KOsOBr4 in C2/m, monoclinic, freestanding sheet, thickness 1 layer | rVV10 (remark: doubtful) | DOS within ~0.2 eV of E_F 1.070 states/eV per atom | highest spin moment of any atom 0.000 μB
CaIrSn3 in I4mm | GGA-PBEsol | DOS within ~0.2 eV of E_F 0.364 states/eV per atom | isotropic shear modulus μ (Hill approximation) 15.32 GPa | E_VRH 43.15 GPa | elastic tensor component C11 112.8 GPa | elastic tensor component C12 46.26 GPa | elastic tensor component C13 69.02 GPa
TiNbSe in P4/nmm, tetragonal, freestanding sheet, number of layers: 2 | LDA (VWN) | DOS within ~0.2 eV of E_F 0.635 states/eV per atom
Zr2NbRh in P4/mmm, tetragonal, (110) slab, 11.6 Å slab | OFR2 | DOS within ~0.2 eV of E_F 1.184 states/eV per atom
PtSeTe in P21/m, monoclinic | r²SCAN | DOS within ~0.2 eV of E_F 0.311 states/eV per atom
Zr2RuGa3 in P63/mmc, hexagonal, (10-10) slab, 13.5 Å slab | vdW-DF3-opt2 | DOS within ~0.2 eV of E_F 0.857 states/eV per atom
Ca2Rh in I4/mcm, tetragonal, (101) slab, 6.9 Å slab | r²SCAN+SOC | DOS within ~0.2 eV of E_F 0.833 states/eV per atom
Ca3Ni2Ga3 in C2/m, (010) surface, 6.1 Å film | GGA-PBEsol | DOS within ~0.2 eV of E_F 0.565 states/eV per atom
YAg8 in I4/mmm | HISS | DOS within ~0.2 eV of E_F 0.310 states/eV per atom
Rh3Cu in R-3m, (11-20) surface, 8.0 Å film | GGA-PBEsol | DOS within ~0.2 eV of E_F 1.408 states/eV per atom
Ba2PtCuZn6 in R-3m, rhombohedral | r²SCAN | DOS within ~0.2 eV of E_F 0.507 states/eV per atom
Hf2Ta2CN3 in P-3m1, trigonal | AM05 | DOS within ~0.2 eV of E_F 0.319 states/eV per atom
CrRh4 in I4/m, tetragonal, (110) slab, 8.4 Å slab | GGA-PBEsol | DOS within ~0.2 eV of E_F 1.516 states/eV per atom | DOS spin polarization near E_F 18.90 % | highest spin moment of any atom 1.471 μB
SrCu3Ge2 in C2/m, monoclinic, (110) slab, 7.8 Å slab | GGA-PBEsol | DOS within ~0.2 eV of E_F 0.516 states/eV per atom
RhPd5 in Cmmm, orthorhombic, (010) slab, 17.4 Å slab | r²SCAN+D3(BJ)-ATM | DOS within ~0.2 eV of E_F 1.911 states/eV per atom
ScZr7 in Immm | r²SCAN | DOS within ~0.2 eV of E_F 0.656 states/eV per atom
Nb3Ru in Immm, orthorhombic, (010) slab, 9.0 Å slab | optPBE-vdW | DOS within ~0.2 eV of E_F 0.897 states/eV per atom
nickel phosphorus triselenide (NiPSe3) in R-3, rhombohedral, freestanding sheet, number of layers: 2 | optB88-vdW (remark: not the ground state) | DOS within ~0.2 eV of E_F 0.439 states/eV per atom | DOS spin polarization near E_F -7.22 % | highest spin moment of any atom 1.076 μB
ZrCo2As2 in P4/nmm, tetragonal, (100) slab, 5.9 Å slab | GGA-PBEsol | DOS within ~0.2 eV of E_F 0.938 states/eV per atom | DOS spin polarization near E_F -6.38 % | highest spin moment of any atom 0.354 μB
Zr6CN2 in P-31m, (10-10) surface, 4.9 Å film | HSE | DOS within ~0.2 eV of E_F 0.644 states/eV per atom
V2W, (10-10)-oriented film, thickness ≈ 11 Å, indexed as {211} in the underlying cubic cell | MS-PBEl | DOS within ~0.2 eV of E_F 1.226 states/eV per atom
Hf3NbCN2 in Imm2, orthorhombic, (010) slab, 11.3 Å slab | WC | DOS within ~0.2 eV of E_F 0.489 states/eV per atom
Y2Au2Bi in P4/mbm, tetragonal, (101) slab, 10.3 Å slab | r²SCAN | DOS within ~0.2 eV of E_F 0.550 states/eV per atom
TiPd2Sn, (110)-oriented film, ≈9 Å thick, Pd → Pt substitution at the outermost Pd sites | MVS | DOS within ~0.2 eV of E_F 0.756 states/eV per atom